At the rev-vdW-DF2 on r²SCAN+rVV10 geometries level, one Cl2 molecule in non-crystalline SiO2 (remark: not checked against measurements; a learned potential made the glass) shows a median permeation activation energy E_P (5 cells, maximum along the most favorable pathway through the glass, measured from the free gas) of 1.37 eV and a median migration energy E_m of 5 model cells (deepest site to the peak of the lowest-barrier path across the glass) of 1.85 eV.